First-principles data

CaCoOS in P63mc
functional: r²SCAN and HSE06
remark: signs depend on the cell's orientation
e$_{15}$: 0.30 C/m²
e$_{31}$: 0.51 C/m²
e$_{33}$: -0.06 C/m²

C5H4MgN2O5 in P21
functional: r²SCAN+rVV10 and r²SCAN
remark: signs depend on the cell's orientation
e$_{14}$: 0.06 C/m²
e$_{16}$: -0.10 C/m²
e$_{21}$: -0.04 C/m²
e$_{22}$: -0.10 C/m²
e$_{23}$: 0.03 C/m²
e$_{25}$: -0.02 C/m²

AsCrO$_6$Sn in #102
functional: r²SCAN+U and HSE06
remark: signs depend on the cell's orientation
e$_{15}$: 0.00 C/m²
e$_{31}$: -0.05 C/m²
e$_{33}$: 0.06 C/m²

ordered ZnSn$_{0.5}$Si$_{0.5}$As$_2$ in #82
functional: r2SCAN
remark: signs depend on the cell's orientation
e$_{14}$: 0.05 C/m²
e$_{15}$: -0.02 C/m²
e$_{31}$: -0.03 C/m²
e$_{36}$: 0.11 C/m²

SrAlSiN3 in P21
functional: r2SCAN
remark: signs depend on the cell's orientation
e$_{34}$: 0.27 C/m²
e$_{36}$: -0.30 C/m²

CdCu$_2$GeS$_2$Se$_2$ in #42
functional: r2SCAN
remark: signs depend on the cell's orientation
e$_{15}$: -0.12 C/m²
e$_{24}$: 0.22 C/m²
e$_{31}$: -0.02 C/m²
e$_{32}$: 0.20 C/m²
e$_{33}$: 0.14 C/m²

O$_6$TaV$_2$ in #1
functional: r²SCAN+U and HSE06
remark: signs depend on the cell's orientation
e$_{31}$: -0.93 C/m²
e$_{32}$: -0.24 C/m²
e$_{33}$: -0.63 C/m²
e$_{34}$: -0.37 C/m²
e$_{35}$: -0.27 C/m²
e$_{36}$: 0.09 C/m²

O$_{12}$Sc$_4$Zr$_3$ in #1
functional: r2SCAN
remark: signs depend on the cell's orientation
e$_{31}$: 0.05 C/m²
e$_{32}$: 0.08 C/m²
e$_{33}$: 0.09 C/m²
e$_{34}$: 0.00 C/m²
e$_{35}$: -0.04 C/m²
e$_{36}$: 0.01 C/m²

MgZrNi2Sb2 in I-42d
functional: r2SCAN
remark: signs depend on the cell's orientation
e$_{14}$: 0.13 C/m²
e$_{36}$: 0.14 C/m²

ClHOSr in #186
functional: r2SCAN
remark: signs depend on the cell's orientation
e$_{15}$: -0.20 C/m²
e$_{31}$: 0.16 C/m²
e$_{33}$: -0.40 C/m²

BaMo$_2$O$_{14}$P$_3$ in #9
functional: r²SCAN+U and HSE06
remark: signs depend on the cell's orientation
e$_{11}$: 0.19 C/m²
e$_{12}$: 0.04 C/m²
e$_{13}$: -0.03 C/m²
e$_{15}$: 0.06 C/m²
e$_{24}$: -0.07 C/m²
e$_{26}$: 0.14 C/m²

Li$_2$O$_4$SiSr in #152
functional: r2SCAN
remark: signs depend on the cell's orientation
e$_{11}$: 0.19 C/m²
e$_{14}$: -0.03 C/m²

In2TeSe in P-6m2
functional: r²SCAN+rVV10 and r²SCAN
remark: signs depend on the cell's orientation
e$_{22}$: 0.02 C/m²

Bi$_4$Ni$_4$Ti$_3$ in #121
functional: r2SCAN
remark: signs depend on the cell's orientation
e$_{14}$: -0.56 C/m²
e$_{36}$: -0.57 C/m²

BSe$_3$Sn in #1
functional: r²SCAN+rVV10 and r²SCAN
remark: signs depend on the cell's orientation
e$_{21}$: 0.17 C/m²
e$_{22}$: 0.47 C/m²
e$_{23}$: 0.22 C/m²
e$_{24}$: -0.03 C/m²
e$_{25}$: 0.04 C/m²
e$_{26}$: -0.06 C/m²

Ag$_2$CdSe$_4$Si in #121
functional: r²SCAN+rVV10 and r²SCAN
remark: signs depend on the cell's orientation
e$_{14}$: -0.22 C/m²
e$_{36}$: -0.21 C/m²